DFT results

formula  symmetry  method  net spin moment [μB/atom]
Mg2MnHf3Ir6  Immm  HSEsol  0.42
CsRbNiO2  Cmcm  r2SCAN+rVV10  0.40